{"compound": "amorphous HfO2 with 6.7 OH per nm²", "system": "reaction Hf(NMe2)4 → HfC8H24N4(H)* (in which the surface's O-H bond parts, with what it took from the surface in brackets; Hf(NMe2)4 = tetrakis(dimethylamido)hafnium) at a full inhibitor layer of trimethoxy(phenyl)silane (bound by SiPh(OMe)3 + H* → SiC8H11O2* + CH4O; 2.5 per nm²), 1.19 nm² cell, gas at 10 Pa", "method": "transition-state theory on HSE06-D3(BJ)//r²SCAN+rVV10", "remark": "not checked against measurements; a surface atom is drawn up, over an unknown barrier; an unconfirmed saddle; one patch of a glass that a learned potential made; with estimated vibrations", "Arrhenius parameter Ea for the rate constant from the adsorbed state at 250 °C [eV]": 1.78, "log10(k/s⁻¹) from the adsorbed state at 250 °C": -7.2, "log10 of the forward rate per site in s⁻¹ at 250 °C, ignoring the reverse reaction": -17.3}
{"compound": "the reaction AlHF2* → AlF2* + H* on Al-terminated Al3Ta(110)", "method": "rev-vdW-DF2", "remark": "this method puts whole depositions too far uphill", "reaction energy at infinite separation of the adsorbed species [eV]": 0.75}